Simulation summary

## hydroxylated α-Al2O3(0001) slab carrying 15.3 bridging OH groups per square nanometer of surface, C atom (in a molecule with no bond to the surface; bonded to 3 H and Si; one of 2 alike) of intact adsorbed SiMe2(NMe2)2, coverage 0.73 per nm²
r²SCAN+rVV10 results
bond length d(C-H): 1.09 angstrom
bond length d(C-Si): 1.86 angstrom
Δz above the uppermost heavy atom of the adsorbate-free surface: 3.3 angstrom

## (101) face of alpha-cristobalite (SiO2) bearing 4.9 chlorine atoms per square nanometer, C atom (in C2H6Ga; bonded to 3 H and Ga; one of 2 alike) of reacted GaMe3 (split into C2H6ClGa (with Cl from the slab, with no bond to the surface) and CH3 (on Si)), coverage 0.61 per nm²
r²SCAN ΔSCF on r²SCAN+rVV10 geometries results
remark: its lab check passed, but had no case like this; other products may be lower
C 1s BE (vs. E_vac of the adsorbate-free surface, one-point calibration to experiment): 289.53 eV

## AlN(0001) with 3/4 ML of F (1 ML = one per top-layer Al atom), surface Al atom (bonded to 3 N, and to Cl of the adsorbate; 1.8 Å below the adsorbate-free surface's top heavy atom; one of 2 alike) beside intact adsorbed BCl3, coverage 1.00 per nm²
HSE06 ΔSCF on r²SCAN+rVV10 geometries results
remark: its lab check passed, but had no case like this; the slab has an unscreened polarization field; the slab's own field lowers the top's lines by roughly 0.55 eV against the substrate's; its calibration, in a metal, may not carry over; a bond of the surface opens
Al 2p3/2 BE (vs. E_vac of the adsorbate-free surface, one-point calibration to experiment): 80.36 eV

## amorphous indium gallium zinc oxide with an atomic ratio of In:Ga:Zn = 1:1:4, In atom (with a share of the trapped electrons; neighbours O at 2.04, 2.10 and 2.30 Å; nearest metal Zn at 2.73 Å; 1.82 Å from the defect) at an O vacancy holding one H (charge -1; as H on metal; the missing O was bonded to 1 In and 2 Zn; nearest metals Zn at 1.6 Å, Zn at 1.8 Å, In at 1.8 Å, In at 2.8 Å and Zn at 2.8 Å)
LAK on r²SCAN geometries results
remark: such values missed their lab check, which had only other elements; a learned potential made the glass; metals trap two of the electrons, and in HSE06 such forms are almost never as stable as charge +1
¹¹⁵In quadrupolar coupling constant C_Q: 315 MHz
quadrupolar asymmetry parameter ηQ: 0.85